Simulation summary

HoCr6Ge6 (P6/mmm), Ge-site Si (site 2 of 3), 16.7% Si / hybrid DFT (HSE06) / near-Fermi-level density of states (DOS, window half-width ≈ 0.4 eV): 0.485 states/eV per atom / spin polarization around the Fermi energy: -21.89 % / net spin magnetisation per cell: 7.513 μB / maximum site-projected spin moment: 3.522 μB
Cu2InSe2S (Cc) / DFT (PBEsol) / near-Fermi-level density of states (DOS, window half-width ≈ 0.4 eV): 0.461 states/eV per atom / Hill-averaged shear modulus GH: 21.02 GPa / E_Hill: 57.54 GPa / Poisson's ratio νH in the Hill approximation: 0.368 / longitudinal wave velocity of the polycrystalline aggregate: 4.244 km s⁻¹ / polycrystalline shear wave velocity: 1.937 km s⁻¹
A15 V3Sn, Sn-site Mo, 1 in 8 / DFT (PBEsol) / near-Fermi-level density of states (DOS, window half-width ≈ 0.4 eV): 1.235 states/eV per atom
Sr2ZnGa4Ge3 (P-4m2), neutral Zn antisite on the Ge site (5-fold site), 30-atom cell / hybrid DFT (HSE06) / near-Fermi-level density of states (DOS, window half-width ≈ 0.4 eV): 0.268 states/eV per atom
MnCoZn2 (P4mm), Zn-site Cu (next to 4 Co and 8 Zn), 1 in 16 / DFT (PBEsol) (remark: doubtful: it relaxed to a cell whose proportions differ from the given one's by over 8%) / near-Fermi-level density of states (DOS, window half-width ≈ 0.4 eV): 0.585 states/eV per atom / net spin magnetisation per cell: 0.047 μB / maximum site-projected spin moment: 1.892 μB
TiPt6Zn (P4/mmm) / DFT (PBEsol) / near-Fermi-level density of states (DOS, window half-width ≈ 0.4 eV): 0.578 states/eV per atom
cubic PdSe2 / r2SCAN+SOC / near-Fermi-level density of states (DOS, window half-width ≈ 0.4 eV): 0.556 states/eV per atom
SrPt4Ga2 (P42/mnm) / hybrid DFT (HSE06) / near-Fermi-level density of states (DOS, window half-width ≈ 0.4 eV): 0.317 states/eV per atom
HfTaMn2 (P4/mmm), Zr substituting for Hf, 1 in 8 / DFT (PBEsol) / near-Fermi-level density of states (DOS, window half-width ≈ 0.4 eV): 0.856 states/eV per atom / spin polarization around the Fermi energy: -11.36 % / net spin magnetisation per cell: 2.093 μB / maximum site-projected spin moment: 0.191 μB
Sc4NiIn3 (P4/mmm), In-site Sn (site 1 of 2), 1 in 12 / DFT (r2SCAN) / near-Fermi-level density of states (DOS, window half-width ≈ 0.4 eV): 0.519 states/eV per atom / spin polarization around the Fermi energy: 20.26 % / maximum site-projected spin moment: 0.496 μB
Pt3Ag4 (R3) / r2SCAN+SOC / near-Fermi-level density of states (DOS, window half-width ≈ 0.4 eV): 0.579 states/eV per atom
Zr6PtPd (Pm-3), neutral Zr antisite on the Pt site, 32-atom cell / hybrid DFT (HSE06) / near-Fermi-level density of states (DOS, window half-width ≈ 0.4 eV): 0.919 states/eV per atom
Ca2ScPd4Ge3 (P-4m2) / AM05 / near-Fermi-level density of states (DOS, window half-width ≈ 0.4 eV): 0.583 states/eV per atom
Ti2NbZn (P4/mmm) / r2SCAN+D3(BJ) / near-Fermi-level density of states (DOS, window half-width ≈ 0.4 eV): 0.941 states/eV per atom
Ta2V3Rh (P63/mmc), Ta-site Hf, 1 in 12 / DFT (PBEsol) / near-Fermi-level density of states (DOS, window half-width ≈ 0.4 eV): 0.944 states/eV per atom
Mo4Rh8Co3Ni (Cm) / DFT (r2SCAN) / near-Fermi-level density of states (DOS, window half-width ≈ 0.4 eV): 0.705 states/eV per atom / spin polarization around the Fermi energy: -1.44 % / maximum site-projected spin moment: 1.670 μB / excess enthalpy over a mechanical mixture of Amm2 MoRh2Co and Amm2 MoRh2Ni: 2.011 meV/atom
Ti2PdIn (P4/mmm) / HSE12s / near-Fermi-level density of states (DOS, window half-width ≈ 0.4 eV): 0.878 states/eV per atom
VRu2Zn (P4/mmm), Hf substituting for V, 25% Hf / DFT (LDA) / near-Fermi-level density of states (DOS, window half-width ≈ 0.4 eV): 0.756 states/eV per atom
Mo10Si5P (C2), neutral Mo vacancy (6-fold site), 32-atom cell / DFT (PBEsol) / near-Fermi-level density of states (DOS, window half-width ≈ 0.4 eV): 0.639 states/eV per atom
YIrZn (Cmcm), Ir-site Co, 1 in 12 / r2SCAN+rVV10 / near-Fermi-level density of states (DOS, window half-width ≈ 0.4 eV): 0.482 states/eV per atom
Au6ZnGa (C2/m), neutral Au vacancy (next to 12 Au), 32-atom cell / DFT (r2SCAN) (remark: doubtful) / near-Fermi-level density of states (DOS, window half-width ≈ 0.4 eV): 0.253 states/eV per atom
Ba2YbReO6 (Fm-3m), neutral Yb vacancy, 40-atom cell / mBEEF / near-Fermi-level density of states (DOS, window half-width ≈ 0.4 eV): 0.438 states/eV per atom
ScZrPd4Ga2 (P-6m2), Au substituting for Pd (next to 3 Ga, 4 Pd, 3 Sc and 1 Zr), 1 in 16 / DFT (PBEsol) / near-Fermi-level density of states (DOS, window half-width ≈ 0.4 eV): 0.549 states/eV per atom
Sc3Zn4Si2 (P31m), Si-site Ge, 1 in 6 / DFT (PBEsol) / near-Fermi-level density of states (DOS, window half-width ≈ 0.4 eV): 0.369 states/eV per atom